- hydroxylated wurtzite ZnO(0001), with 5.6 bridging OH per nm², reaction MoO2Cl2 → MoO2Cl* + Cl*, 1.08 nm² cell, gas at 10 Pa: transition-state theory on ωB97M-V//r²SCAN+rVV10 (remark: r2SCAN+rVV10 missed its lab check on sticking probabilities; a higher saddle may lie on the way; a lower path may exist; other bonds change too; the polar slab has an unscreened field) log10 of the reverse rate constant in s⁻¹ at 250 °C 10.5
- OSG network (SiCOH) of composition Si30C10O55H30 with a third as many CH3 groups as silicon atoms, reaction Si-CH3 + HF → Si-F + CH4 of one molecule with one Si-CH3 bond, attack on Si bonded to 3 O and 1 C, cleaving one 1.84 Å bond to C that carries 3 H and 1 Si, at 110°, 111° and 112° to that bond, site chosen for low TS energy: r²SCAN+rVV10 (remark: this method missed its lab check on reaction energies; the glass is a bond-switching model) Δ_rG at 25 °C and gas partial pressures of 1 bar each, with the by-product released as a gas -1.64 eV, Δ_rG at 400 °C and gas partial pressures of 1 bar each, with the by-product released as a gas -1.63 eV, Δ_rG at 900 °C and gas partial pressures of 1 bar each, with the by-product released as a gas -1.57 eV
- C14 Laves phase CsNa2 in No. 194, r2SCAN-relaxed structure: r²SCAN+SOC + Boltzmann transport with a constant mean free path (remark: not checked against measurements) transverse ordinary magnetoresistance Δρ/ρ_0 (three-axis mean, B × mean free path = 100 T·nm) 4.9 %, transverse ordinary magnetoresistance Δρ/ρ_0 (three-axis mean, B × mean free path = 1000 T·nm) 96 %, three-axis-averaged longitudinal orbital magnetoresistance at Bλ = 100 T·nm 0.74 %, three-axis-averaged longitudinal orbital magnetoresistance at Bλ = 1000 T·nm 8.3 %
- rutile SnO2, N incorporated on the O sublattice (N_O), charge 0, spin 1/2, about C2v symmetry, nucleus: O with 3 Sn at 2.04 to 2.08 Å, 2.66 Å from the atom with the most spin: DD-PBE0 on HSE06 geometries isotropic hyperfine parameter a for ¹⁷O 5.64 MHz, ¹⁷O anisotropic hfi parameter (A∥ − a)/2 -1.16 MHz, C_Q(¹⁷O) 6.25 MHz, spin-up minus spin-down electron count in the atom's Voronoi cell 0.000 electrons
- zinc-blende GeSi, Pd incorporated on the Ge sublattice (Pd_Ge), ordered model, charge q = 0, n_def = 1×10²⁰ cm⁻³: PBEsol (partly with r²SCAN force constants) + T-matrix and Boltzmann transport (remark: the same calculation in r2SCAN missed its lab check; rough, as its electronic state depends on the k-points; the real, disordered material conducts heat much less well; the force constants are rough) average phonon-defect scattering rate at 0.5 THz 1.0 ns⁻¹, average phonon-defect scattering rate at 1 THz 170 ns⁻¹, average phonon-defect scattering rate at 1.5 THz 71 ns⁻¹, average phonon-defect scattering rate at 2 THz 98 ns⁻¹, average phonon-defect scattering rate at 3 THz 94 ns⁻¹, average phonon-defect scattering rate at 4 THz 72 ns⁻¹
- Sn(NMe2)4 adsorbed on hydroxylated monoclinic ZrO2(-111), with 4.5 bridging OH per nm², molecular adsorption, coverage 0.75 nm⁻²: r²SCAN+rVV10 (remark: not checked against measurements; a bond of the surface opens) energy of adsorption, negative when adsorption is favorable -2.29 eV
- wurtzite AlN co-doped with Zn (8.33% of cation sites) and Si (8.33% of cation sites), (0001) film, ε_xx = ε_yy = +2%, single SQS cell (Al40Zn4Si4N48): r2SCAN meta-GGA (remark: the same calculation in r2SCAN+rVV10 missed its lab check) kt2 (electromechanical coupling) 9.5 %
- R-type H-MoTe2 homobilayer undergoing interlayer translation from AbA BcB to AbA CaC registry, biaxially strained by -1%, stacking written from the bottom layer up, anion sites capitalized: optB86b-vdW (remark: not checked against measurements; sensitive to the choice of valence shells) binding energy per area between adjacent layers 24.80 meV/Å², interlayer slip barrier 20.87 meV per unit cell, area-normalized sliding barrier 1.986 meV/Å², maximum lateral force per unit area during interlayer sliding 501 MPa
- amorphous In-Zn oxide (In:Zn = 1:3), In atom (bonded to 6 O; 3.99 Å from the defect) at an O vacancy holding one H (charge +1; as H on metal; the missing O was bonded to 1 In and 3 Zn; nearest metals Zn at 2.0 Å, Zn at 2.0 Å, In at 2.4 Å, Zn at 2.4 Å and Zn at 3.2 Å): HSE06 on r²SCAN geometries (remark: such values missed their lab check, which had only other elements; a learned potential made the glass) ¹¹⁵In NQCC (C_Q) 119 MHz
- amorphous InGaZnO4 (cooled at 3 K/ps), metal with a share of the trapped electrons at interstitial H (charge -1; with two electrons trapped on metals): HSE06 on r²SCAN geometries (remark: such values missed their lab check; a learned potential made the glass; some sites may ionize in a larger cell; most sites include a lasting rearrangement of the glass; most sites are probably less stable than at charge +1) maximum absolute ⁷¹Ga quadrupolar coupling constant C_Q among 10 sites where that atom is Ga 29.2 MHz, site-to-site variation (1σ) in the magnitude of the ⁷¹Ga nuclear quadrupole coupling constant C_Q among 10 gallium sites 6.9 MHz
- the gas-phase dissociative ionization e⁻ + RhMeCl2 → RhMeCl + Cl⁺ + 2 e⁻: r²SCAN-D4//ωB97X-D3(BJ) (remark: not checked against measurements; a ground state's spin is unsure) thermochemical threshold at 0 K 16.41 eV
- cyclo[CH2CHCHCHCHCH] adsorbed on Si-terminated Mo3Si(110): rev-vdW-DF2 (remark: this method missed its lab check) formation energy (reference species: CH4(g), H2(g)) 5.34 eV
- H12Si108 model of a-Si:H with 10% H, reaction Si-Si + NH3 → Si-NH2 + H-Si of one molecule with one Si-Si bond, one site selected for a low TS, d(Si–Si) = 2.49 Å, neighbors: 4 Si (attacked atom), 4 Si (leaving atom), angles to the bond at the leaving atom = 82°, 111°, 132°: r²SCAN on r²SCAN+rVV10 geometries (remark: barely checked against measurements; a learned potential made the glass; some cells of the glass have a lower form; probably about 0.2 eV too low, to judge by coupled cluster on molecules; the highest of 2 saddles) E_TS (vs. free gas + empty glass) 0.79 eV
- polar orthorhombic (Pca21) HfO2 with Al on 12.5% of the cation sites and F on 6.25% of the anion sites, stress-free, one quasi-random Hf28Al4O60F4 cell, single domain, axis 1 the long one and 3 along the polarization as counted from fluorite: r²SCAN+rVV10 (remark: not checked against measurements; a more distorted form of the stress-free polar phase is lower; uncertain, as one strain is very soft) piezoelectric modulus d33 -1.7 pm/V, piezoelectric modulus d31 -10.5 pm/V, piezoelectric modulus d32 -2.1 pm/V, piezoelectric modulus d15 -9.4 pm/V, piezoelectric modulus d24 4.9 pm/V
- amorphous mixed oxide of indium, gallium and zinc in the atomic proportions 5:1:6, In atom (bonded to 4 O; to 5 O without the defect; 2.47 Å from the defect) at an O vacancy (charge +2; the missing O was bonded to 2 In and 2 Zn; nearest metals In at 2.5 Å, Zn at 2.6 Å, Zn at 2.6 Å, Zn at 2.6 Å and In at 2.7 Å): r2SCAN meta-GGA (remark: such values missed their lab check, which had only other elements; a learned potential made the glass) ¹¹⁵In NQCC (C_Q) 389 MHz, electric field gradient asymmetry parameter 0.52
- hydroxylated monoclinic HfO2(-111), with 2.3 terminal OH and 2.3 bridging OH per nm², band of the symmetric C-H stretch of CH3 bonded to C (one mode per cell) at the reacting site after the step OH* + EtSH → SEt* + H2O, 1.3 nm² cell: DFT (PBEsol) (remark: such values missed their lab check in r2SCAN+rVV10; the product may have lower forms) harmonic frequency 2936 cm-1
- isolated system of one neutral lithium atom and one neutral tantalum atom, lowest state found, head-on (180° c.m. scattering), c.m. energies: scalar-relativistic Hartree-Fock (remark: not checked against measurements; lacks spin-orbit coupling, which matters here) turning-point distance for a collision energy of 1 eV 1.971 Å, turning-point distance for a collision energy of 3 eV 1.693 Å, turning-point distance for a collision energy of 10 eV 1.317 Å, turning-point distance for a collision energy of 30 eV 1.022 Å, turning-point distance for a collision energy of 100 eV 0.748 Å
- heavily antimony-doped 3C-SiC (F-43m, doping concentration 3.0×10²¹ cm⁻³, 6.25% C-site substitution), periodically doped with neutral impurities, r2SCAN cell parameters from before doping, excluding SOC: TASK on r²SCAN geometries (remark: not checked against measurements) ε_F − ε_c for rigid undoped-host bands at matched electron concentration 1.031 eV, density of states at the Fermi energy for a rigid-band model of the pristine host with equal electron density 5.2e+21 per eV per cm³
- Hf0.5Zr0.5O2 in the polar orthorhombic Pca2_1 structure with La replacing 3.12% and Y replacing 3.12% of the cations, charge-balanced by vacancies on 1.56% of the O sites, zero stress, single Hf15Zr15LaYO63 SQS cell, homogeneous polarization switching with polar and spacer layers interchanged: DFT (PBEsol) (remark: not checked against measurements) ΔE between final and initial polarization states, E_final − E_initial, with dopants kept on their original sites 16.5 meV per formula unit, P_sp (half the switching charge along c) 48.3 μC/cm²
- reaction acac* → CH3C(CH)O* + CH3CO* on Al/Rh-terminated RhAl(110), acac: acetylacetonate: RPBE//rev-vdW-DF2 E_a from the adsorbed reactant 0.47 eV
- beta-Ga2O3 in No. 12, Ta interstitial defect (Ta_i): r²SCAN with HSE06 band edges (remark: a lower state may be missing; spin-orbit coupling matters here, and is left out; less sure for a partly filled d or f shell; an unsure finite-size correction; the host's gap may be too narrow) (5+/3+) transition level above the valence band 2.78 eV, (5+/3+) transition level below the conduction band 1.41 eV
- the gas-phase dissociation SiCl2(NCO)⁺ → SiCl(NCO)⁺ + Cl: ωB97M-V//ωB97X-D3(BJ) (remark: not checked against measurements) E_diss at 0 K 4.60 eV
- hydroxylated α-cristobalite SiO2(101) (4.9 OH/nm², single silanols), etch step (*O)Si(OH)3 + H2O(g) + NH3(g) → *OH + NH3(g) + Si(OH)4(g) (H2O breaking the last Si-O back bond, with NH3 as the proton's relay; once the site has reacted with 2 H2O), 1.63 nm² surface cell: transition-state theory on r²SCAN+rVV10 (remark: this method missed its lab check on barriers; the products lie above the transition state) log10 k (k in s⁻¹, reaction from the adsorbed state, 25 °C) -6.1, log10 k (k in s⁻¹, reaction from the adsorbed state, 250 °C) 1.6, log10 k (k in s⁻¹, reaction from the adsorbed state, 600 °C) 5.7
- single tantalum atom substituted into the ruthenium lattice 0.7 Å beneath the (10-10) face: r²SCAN+rVV10 on rescaled rev-vdW-DF2 geometries (remark: the same calculation in rev-vdW-DF2 missed its lab check on pure metals) formation energy of substitutional Ta on the Ru site (referenced to the elemental solids) -1.29 eV, energy of segregation from the corresponding site 4.6 Å deep to this site (negative if favorable) -0.50 eV
- clean C54-TiSi2(001) slab, surface Ti atom (bonded to 7 Si, and to Ga of the adsorbate; level with the adsorbate-free surface's top heavy atom) beside reacted GaEt3 (split into C4H10Ga (on Si and Ti) and C2H5 (on Si and Ti)), coverage 0.64 × 10¹⁴ cm⁻²: PBEsol ΔSCF on r²SCAN+rVV10 geometries (remark: its lab check passed, but had no case like this; the thin slab distorts; the surface is metastable, as it has a lower form; its calibration, in a metal, may not carry over; other products may be lower) Ti 2p3/2 core-level binding energy relative to E_F (calibrated against one experimental peak) 453.93 eV
- gaseous SO2F2, name: sulfuryl fluoride: binary-encounter-Bethe (BEB) theory on Hartree-Fock orbitals with an ωB97M-V threshold (remark: not checked against measurements) electron-impact ionisation rate coefficient for Maxwellian electrons at kT = 2 eV 1.3e-17 m³/s, electron-impact ionisation rate coefficient for Maxwellian electrons at kT = 3 eV 2.2e-16 m³/s, electron-impact ionisation rate coefficient for Maxwellian electrons at kT = 5 eV 2.6e-15 m³/s, electron-impact ionisation rate coefficient for Maxwellian electrons at kT = 10 eV 2.3e-14 m³/s
- extra Al atom in porous organosilicate glass (SiCOH) with two methyl groups to three Si, E_F halfway between the valence and conduction band edges: PBEsol on r²SCAN geometries (remark: not checked against measurements; the glass is a bond-switching model) most stable charge state 1 e
- gaseous GeMe3(NEt2), name: (diethylamino)trimethylgermane: ωB97M-V without VV10//ωB97X-D3(BJ) dipole moment μ 0.44 D
- amorphous Ta2O5 with 4.7×10¹⁴ OH/cm², reaction [C5H7O2]* + Ru(tmm)(CO)3 → [C5H7O2]Ru(tmm)(CO)2* + CO (Ru(tmm)(CO)3 = tricarbonyl(trimethylenemethane)ruthenium) at a full inhibitor layer of acetylacetone (enol) (bound by Hacac + OH* → C5H7O2* + H2O; 3.1 per nm²), less one molecule per cell,, surface cell area 1.27 nm², p = 10 Pa: transition-state theory on r²SCAN+rVV10 (remark: not checked against measurements; one patch of a glass that a learned potential made; the slab has a lower form; with estimated vibrations) log10 of the forward prefactor in s⁻¹ at 250 °C, with the adsorbed state as the initial state 13.9, log10 of the surface reaction rate constant relative to the adsorbed state, k in s⁻¹, T = 250 °C -3.4
- Al3Lu in No. 221, Al self-interstitial (Al_i): r2SCAN meta-GGA (remark: not checked against measurements) effective formation energy at 300 °C and exact stoichiometry 2.02 eV
- Al3Sc, loosely packed step along the [11-2] direction on the (111) facet, L12 structure, unreconstructed, one layer high, from the vicinal (132) surface with terraces 5.8 Å wide, second lowest-energy edge termination in PBEsol at midway chemical potentials, whose least coordinated atom is Al with 6 neighbours, with 0.33 fewer Sc atoms per period than the crystal and its terraces would have: RPBE on rescaled PBEsol geometries (remark: rough, as it depends on the slab's thickness; such dipoles came out smaller than the few measured ones) step dipole per period along the edge (positive values lower the work function) -0.084 D
- O-covered Mo(110) (0.50 ML, threefold sites, 2×1), S atom (bonded to H and C, and to Mo of the surface; donating an H bond to O) of intact adsorbed MeSH, coverage 0.89 × 10¹⁴ cm⁻²: PBEsol ΔSCF on r²SCAN+rVV10 geometries (remark: its lab check passed, but had no case like this; at best metastable, as a reacted form is lower) S 2p3/2 core-level binding energy relative to E_F (calibrated against one experimental peak) 163.75 eV